{"compound": "InMnTeO6", "space_group": "Pc, #7", "method": "r2SCAN+U", "remark": "the magnetic order is undecided", "largest atomic moment [μB]": 3.37, "magnetisation [T]": 0.00, "lead of parallel spins over the best other order [meV per magnetic atom]": 0.0}
{"compound": "RbSbTeO6", "space_group": "P312, #149", "method": "r2SCAN", "shear modulus [GPa]": 28, "Young's modulus [GPa]": 72}
{"compound": "Ti2Cu3", "space_group": "P4/nmm", "system": "double counting: fixed, kelvin: 600, wavelength: 1550", "method": "r2SCAN+DMFT at 600 K with a fixed double counting, paramagnetic, from the conductivity under 0.5 eV", "plasma energy of the conductivity under 0.5 eV by DMFT [eV]": 3.44}
{"compound": "Ba6Ga2O (barium gallium oxide)", "space_group": "P21/c, #14", "method": "HSE06", "calculated band gap [eV]": 0.0}
{"compound": "Ta-Cr compound Ta7Cr", "space_group": "R-3m, #166", "method": "r2SCAN", "magnetic moment [μB per atom]": 0.0}
{"compound": "Sb2OSe2", "space_group": "C2/m, #12", "method": "r2SCAN's bands fitted to HSE06's (with spin-orbit coupling)", "band gap of the bands used, in HSE06 with spin-orbit coupling [eV]": 1.35}
{"compound": "Tm-Ni-Pd compound Tm5Ni2Pd", "space_group": "I4/mcm, #140", "method": "r2SCAN", "volume [Å³ per atom]": 22}
{"compound": "γ-molybdenum monocarbide", "space_group": "P-6m2, #187", "method": "HSE06, intrinsic part, bands filled at 300 K", "spin Hall conductivity in HSE06 [ħ/e S/cm]": -38, "spin Hall conductivity in HSE06 with the spin along its own flow [ħ/e S/cm]": 132}